First-principles data

compound	space group	system	method	remark	result
GaEt3 adsorbed on α-cristobalite SiO2(101) with 4.9 Si-CH3 per nm²	-	coverage 0.61 per nm², intact	r2SCAN+rVV10	-	Bader net charge on the adsorbed molecule or its fragments -0.01 e; adsorbate-induced shift of the vacuum level 0.09 eV
Cu2O(100) with bridging OH at an areal density of 5.6/nm², standing in for copper's native oxide	-	reaction Ru(tmm)(CO)3 → Ru(tmm)(CO)2* + CO (Ru(tmm)(CO)3 = tricarbonyl(trimethylenemethane)ruthenium) at a full inhibitor layer of acetylacetone (enol) (bound by Hacac + OH* → C5H7O2* + H2O; 2.8 per nm²), less one molecule per cell,, 1.43 nm² supercell	optB88-vdW//r2SCAN+rVV10	not checked against measurements; from a constrained structure, not a true saddle	transition-state energy referenced to the reactants at infinite separation 0.93 eV; activation energy Ea referenced to the adsorbed state 1.74 eV; ΔETS, inhibited minus uninhibited surface, each at its best site 0.27 eV
ZrN	Fm-3m	Ru migration by the vacancy mechanism, on N's site, paired with a vacancy of N, rich limits set by the pure elements or spontaneous vacancies, ignoring other compounds	DFT-r2SCAN	this method missed its lab check; diffusion in real samples may be far faster	activation energy for diffusion including vacancy formation in the zirconium-rich limit 3.10 eV; activation energy for diffusion including vacancy formation in the nitrogen-rich limit 5.31 eV
gas-phase electron-impact dissociative ionization e + YCl3(C2H4) → YCl2(C2H4)⁺ + Cl + 2e	-	-	PBE0-D3(BJ)//ωB97X-D3(BJ)	not checked against measurements	minimum energy thermochemically required for the reaction at 0 K 11.31 eV